DFT results

Within DFT (PBE), the (0 1 0) surface of AlBN2 in Cm (film 6.7 angstroms in thickness) is found to have an ionization potential (IP) of 5.0 eV. A sheet of Hf2Zr2Se3S5 was studied in HSE06@PBE, where its ionization potential (IP) equals 6.5 eV. The (11-20) surface of InAl2As3 in P3m1 (film 6.2 angstroms in thickness) was studied in DFT (PBE), where its ionization potential (IP) equals 5.3 eV. Within DFT (PBEsol), the (0 0 1) surface of Mg6SiSn2 in Immm (film 21.0 angstroms in thickness) is found to have an ionization potential (IP) of 3.9 eV. A 2D sheet of NbOI2 in C2 (3-layer slab) was studied in PBE+D3(BJ), where its ionization potential (IP) equals 5.2 eV. Within DFT (PBEsol), the (0 0 1) surface of rutile HfO2 (film 8.0 angstroms in thickness) is found to have an ionization potential (IP) of 5.2 eV. Within MS2, a (111) film of CaF2 (about 9 Å thick, with Cl for the outermost F) is found to have an ionization potential (IP) of 8.9 eV. A sheet of Bi2SSeTe in R3m (3 layers) was studied in HSE06@PBE (remark: doubtful), where its ionization potential (IP) equals 5.5 eV.